First-principles data

* melt-quenched amorphous Hf16.4Ta11.6Al4.2O67.9: DFT-r2SCAN (remark: a learned potential made the glass) static relative permittivity 18.7
* amorphous Hf56Al37Si7 oxide: DFT-r2SCAN (remark: a learned potential made the glass) static relative permittivity 14.9